Task: estimate the rev-vdW-DF2 result for the band of the In-O stretch of O bonded to Hf and In (one mode per cell) at the reacting site after the step Hf-O-H* + InMe3 → Hf-O-InMe2* + CH4 (earlier: HfCl4 binds at O-H and loses Cl as HCl, then H2O replaces the grafted group's Cl with OH, releasing HCl (three times)) on α-cristobalite SiO2(101) surface with 4.9 single silanol groups per nm² (1.6 nm² cell) (remark: not checked against measurements; the product may have lower forms; less sure, as it couples to atoms that were held).
Answer: infrared intensity I_⊥ (per cell, field perpendicular to the surface plane) 130 km/mol

Q: What does r²SCAN+rVV10 give for the band of the rock of GeH3 bonded to Si (mixed with the motion of the slab's own bonds; 4 modes per cell) at the reacting site after the step Ge2H6(g) → GeH3* + GeH3* (at two neighbouring top atoms (bare Si and bare Si)) on otherwise hydrogen-terminated Si(111) surface (1.2 nm² cell) (remark: not checked against measurements; the product may have lower forms; less sure, as it couples to atoms that were held)?
A: The infrared intensity I_⊥ (per cell, field perpendicular to the surface plane) is 0.0 km/mol.